crystal	symmetry	case	theory	non-dissociative CH₄ adsorption energy with the r2SCAN functional [eV]
Al₈Ni₆Pt₄TiZn (1110) surface	#99	-	r²SCAN	-0.27
intermetallic YZr₂ (101̄1) surface	#191	-	r²SCAN	-0.20
BSi₃Ti₅ (101̄0) surface	#193	-	r²SCAN	-0.05
Sr6ZrO8	Fm-3m	(111) surface	r²SCAN	-0.28
calcium nickel copper arsenide (Ca₆NiCu₅As₆)	#189	(303̄4) surface plane	r²SCAN	-0.20
hafnium rhodium tin telluride (Hf₂Rh₂SnTe)	#115	(112) surface plane	r²SCAN	-0.31
iron chromium sulfide (FeCr₂S₄)	#12	(201̄) surface plane	r²SCAN	-0.10
nickel boride (Ni₂B)	#140	(211) surface plane	r²SCAN	-0.15
chromium tantalum oxide (CrTaO₄)	#113	(110) surface plane	r²SCAN	-0.37
intermetallic Rh₃Bi₄ (001) surface	#12	-	r²SCAN	-0.07
palladium selenide (Pd₃Se)	#63	(001) surface plane	r²SCAN	-0.31
half-Heusler GaPtTa (110) surface	-	-	r²SCAN	-0.57
SnIr2TeS2	P21	(001) surface	r²SCAN	-0.10
thulium rhodium germanide (Tm₂RhGe₂)	#12	(201̄) surface plane	r²SCAN	-0.23
samarium cobalt germanide (SmCoGe₂)	#63	(010) surface plane	r²SCAN	-0.15
LiRhGeO4	P4122	(001) surface	r²SCAN	-0.39